First-principles data

Crystal & Space group & System & Functional & Orientationally averaged κ$_{ph}$ at T = 300 K from the BTE with MLIP force constants [W m-1 K-1] & κ$_{L}$ along the highest-κ$_{L}$ direction (BTE, MLIP, 300 K) [W m-1 K-1] & Boltzmann-transport lattice thermal conductivity κ$_{l}$ along the poorest-conducting direction at 300 K from a machine-learned force field [W m-1 K-1] & Lattice thermal conductivity anisotropy ratio κ$_{max}$/κ$_{min}$ at 300 K (BTE, machine-learned potential) & κ$_{L}$,avg (300 K, isotopically pure, BTE, MLIP) [W m-1 K-1] & Average phonon linewidth as a percentage of frequency at 300 K from a BTE calculation with a machine learning potential (MLP) [%] \\
\hline
YKS$_{2}$ & #166 & temperature: 300 & Boltzmann equation in PET-MAD, on a structure that the potential relaxed and DFT didn't & 5.52 & 6.50 & 3.57 & 1.82 & 5.57 & 1.3 \\
Rb2Al2B2O7 & P312 & temperature: 300 & Boltzmann equation in PET-MAD, on a structure that the potential relaxed and DFT didn't & 0.97 & 1.02 & 0.87 & 1.17 & 0.98 & 5.7 \\
AcBrCl$_{2}$ & #63 & temperature: 300 & Boltzmann equation in PET-MAD, on a structure that the potential relaxed and DFT didn't & 1.37 & 1.52 & 1.14 & 1.33 & 1.38 & 3.5 \\
Ca2BeAs2 & Ibam & temperature: 300 & Boltzmann equation in PET-MAD, on a structure that the potential relaxed and DFT didn't & 4.02 & 4.33 & 3.40 & 1.27 & 4.07 & 1.1 \\
MgO$_{2}$ (magnesium dioxide) & #58 & temperature: 300 & Boltzmann equation in PET-MAD, on a structure that the potential relaxed and DFT didn't & 40.00 & 53.42 & 32.22 & 1.66 & 42.09 & 0.8 \\
ordered Na$_{0.5}$Li$_{2.5}$N & #44 & temperature: 300 & Boltzmann equation in PET-MAD, on a structure that the potential relaxed and DFT didn't & 4.88 & 5.32 & 4.52 & 1.18 & 4.93 & 4.9 \\
Sc$_{2}$GaO$_{6}$B & #11 & temperature: 300 & Boltzmann equation in PET-MAD, on a structure that the potential relaxed and DFT didn't & 10.15 & 17.00 & 6.16 & 2.76 & 10.23 & 1.1 \\
SnPtS & #29 & temperature: 300 & Boltzmann equation in PET-MAD, on a structure that the potential relaxed and DFT didn't & 16.02 & 17.14 & 13.96 & 1.23 & 16.70 & 0.3 \\
CuCs$_{2}$P & #63 & temperature: 300 & Boltzmann equation in PET-OMat, on a structure that the potential relaxed and DFT didn't & 0.51 & 0.62 & 0.41 & 1.50 & 0.51 & 7.1 \\
Sn$_{2}$SrSe$_{4}$ & #40 & temperature: 300 & Boltzmann equation in PET-MAD, on a structure that the potential relaxed and DFT didn't & 0.32 & 0.34 & 0.30 & 1.12 & 0.32 & 7.6 \\
LaOI (lanthanum oxide iodide) & #129 & temperature: 300 & Boltzmann equation in PET-MAD (on a structure that the potential relaxed and DFT didn't) & 3.90 & 5.50 & 0.70 & 8.39 & 3.90 & 1.9 \\
BaCd2As2 & P-3m1 & temperature: 300 & Boltzmann equation in PET-MAD, on a structure that the potential relaxed and DFT didn't & 3.06 & 3.34 & 2.50 & 1.33 & 3.08 & 3.2 \\